Simulation summary

Compound & Symmetry & Case & Theory & Remark & Result \\
\hline
C8 Rb1 & P6/mmm & - & DFT (PBEsol) & - & atomic volume 13.2 A^3/atom \\
Ge3Si7 & Cm & - & DFT (PBE) & - & atomic volume 21.4 A^3/atom \\
LiTaNCl & P-6m2 & - & DFT (r2SCAN) & - & computed energy band gap 0.00 eV \\
maldonite (Au2Bi) & - & - & DFT (PBE) & - & B0 103 GPa \\
As1 Nb1 & I4_1md & - & DFT (PBE) & - & isotropic shear modulus μ (Hill approximation) 82.68 GPa; Young's modulus E in the Hill approximation 211.6 GPa; C11 265.2 GPa; C12 141.9 GPa; C13 106.2 GPa; C33 216.5 GPa \\
C1 Sn1 & P6_3/mmc & - & WC & doubtful & DOS within ~0.2 eV of EF 0.083 states/eV per atom \\
Eu1 Si3 & P4/mmm & - & SevenNet-l3i5 (machine-learned potential) & - & E_form -0.08 eV atom⁻¹ \\
Ba2BiSbO6 & Fm-3m & +2% uniaxial strain along [111] & HSE06@PBE & - & computed Eg (direct) 3.956 eV \\